Ba3Ti2S7 in #139, neutral Ba vacancy (V_Ba) (12-fold site), 24-atom cell, from the pure elements by vdW-DF3-opt2 (remark: doubtful: it includes the strain energy of another functional's geometry) → formation energy 7.06 eV
PtAg15 in #187, neutral Ag vacancy (V_Ag) (site 1 of 5), 32-atom cell, Ag-rich by r2SCAN meta-GGA → formation energy 0.69 eV
Hf2TiSe4Te2, neutral Te vacancy (V_Te) (next to 1 Hf and 2 Ti) in a sheet, 27-atom cell, from the pure elements by HSE06 hybrid DFT (remark: doubtful: it includes the strain energy of another functional's geometry) → formation energy 1.79 eV
Sc6Cu2O in #14, neutral Sc vacancy (V_Sc) (site 2 of 3), 36-atom cell, from the pure elements by DFT (PBEsol) → formation energy 2.20 eV
ordered Ta0.375Nb0.625P in #38, neutral Ta-on-Nb antisite (Ta_Nb) (site 2 of 4), 32-atom cell, from the pure elements by BEEF-vdW → formation energy 0.15 eV
HfZr2Pd4As4 in #1, neutral Zr vacancy (V_Zr) (5-fold site), 33-atom cell, from the pure elements by DFT (PBEsol) → formation energy 3.45 eV
TiNb2WAl12 in #35, neutral Ti-on-Al antisite (Ti_Al) (next to 8 Al, 2 Ti and 2 W), 48-atom cell, from the pure elements by DFT (PBEsol) → formation energy 0.72 eV
Zr3SnTe8 in P63mc, neutral Sn interstitial, 24-atom cell, from the pure elements by DFT (PBEsol) → formation energy -0.72 eV
YSc2AlN4 in #12, neutral Y-on-Al antisite (Y_Al), 32-atom cell, from the pure elements by LAK (remark: doubtful: it includes the strain energy of another functional's geometry) → formation energy -1.12 eV
Mg8Au3Bi2 in Cmmm, neutral Mg vacancy (11-fold site), 26-atom cell, from the pure elements by HSE06 hybrid DFT (remark: doubtful: it includes the strain energy of another functional's geometry) → formation energy 1.39 eV
In4AlPSb4 in #160, neutral P-on-In antisite (P_In) (site 2 of 4), 30-atom cell, from the pure elements by PET-MAD-S 1.6 (machine-learned potential) → formation energy 2.51 eV
SrCa5Ag6 in P2/m, neutral Sr-on-Ca antisite (site 2 of 3), 24-atom cell, from the pure elements by DFT (PBEsol) → formation energy 0.14 eV
MgTiNb2O8 in #5, neutral O vacancy (V_O) (site 4 of 4), 24-atom cell, from the pure elements by HSE06 hybrid DFT (remark: doubtful: it includes the strain energy of another functional's geometry) → formation energy 5.13 eV
Cr4SnSe8 in F-43m, neutral Sn-on-Cr antisite, 26-atom cell, from the pure elements by DFT (PBEsol) → formation energy 0.31 eV
Zr3InC in #221, neutral interstitial B (B_i), 40-atom cell, from the pure elements by OFR2 (remark: doubtful: it includes the strain energy of another functional's geometry) → formation energy 0.10 eV
Sn5Ge4Si3 in #6, neutral Si vacancy (V_Si) (next to 4 Sn), 24-atom cell, from the pure elements by MS-B86bl (remark: doubtful: it includes the strain energy of another functional's geometry) → formation energy 0.54 eV